crystal, method, result
Rh_Pt in the outermost atomic layer of Pt(111), rev-vdW-DF2, height of the rhodium atom over the uppermost atoms of the pristine surface -0.09 Å; Rh off-centering distance 0.09 Å; minimum Rh–Pt interatomic distance 2.74 Å; Bader charge on Rh 0.21 e; greatest distance moved by a host atom 0.02 Å
Rh in place of one Pd atom in the top plane of the Pd(100) surface, rev-vdW-DF2, height of the rhodium atom over the uppermost atoms of the pristine surface -0.15 Å; Rh off-centering distance 0.15 Å; minimum Rh–Pd interatomic distance 2.65 Å; Bader charge on Rh 0.07 e; greatest distance moved by a host atom 0.06 Å